Calculations on thermal ALD of CuAl on Al/Cu-terminated η2-CuAl(001) (axes b < c < a) from Cu(acac)2, then AlCl3, then H2 (doses: 10 Pa for 2 s then 100 Pa for 10 s then 100 Pa for 10 s, with 5 s purges, acac: acetylacetonate) with a mean-field microkinetic model on optB88-vdW//rev-vdW-DF2 (worse than guessing on published processes) (remark: this model missed its lab check; growth from the precursor alone may be false; the precursor already loosens a ligand as it lands; the model has no sink for the precursor's carbon, so any that stays limits growth; saturation is unsure, as dense layers rebuild the surface; no growth of CuAl; that may be false, as this functional puts deposition too far uphill) yield a net Al deposition per ALD cycle at 400 °C of 0.00 atoms/nm² and a net Cu deposition per ALD cycle at 400 °C of 0.00 atoms/nm².

Calculations on NiAl thermal ALD (Ni(Me-amd)2/purge/Al(CH3)3/purge/H2/purge) on the Al-terminated (100) surface of NiAl (doses: 10 Pa for 2 s then 100 Pa for 10 s then 100 Pa for 10 s, with 5 s purges, Me-amd: N,N'-dimethylacetamidinate) with a mean-field microkinetic model on r²SCAN+rVV10//rev-vdW-DF2 (worse than guessing on published processes) (remark: this model missed its lab check; growth from the precursor alone may be false; the precursor already loosens a ligand as it lands; the model has no sink for the precursor's carbon, so any that stays limits growth; the cycles deposit an excess of the co-reactant's metal, off the film's composition, with solid AlN favoured; the co-reactant alone keeps depositing its own metal; not yet steady) yield a net Al deposition per ALD cycle at 400 °C of 64 atoms/nm² and a net Ni deposition per ALD cycle at 400 °C of 0.31 atoms/nm².

Calculations on thermal ALD of Ni2Al3 on Al-terminated Ni2Al3(10-11) from Ni(CH2CHCH2)Cp, then Al(N(CH3)2)3, then H2 (doses: 10 Pa for 2 s then 100 Pa for 10 s then 100 Pa for 10 s, with 5 s purges) with a mean-field microkinetic model on RPBE//rev-vdW-DF2 (worse than guessing on published processes) (remark: this model missed its lab check; growth from the precursor alone may be false; the model has no sink for the precursor's carbon, so any that stays limits growth; no growth of Ni2Al3; that may be false, as this functional puts deposition too far uphill) yield a net Al deposition per ALD cycle at 100 °C of -0.021 atoms/nm² and a net Ni deposition per ALD cycle at 100 °C of 0.00 atoms/nm².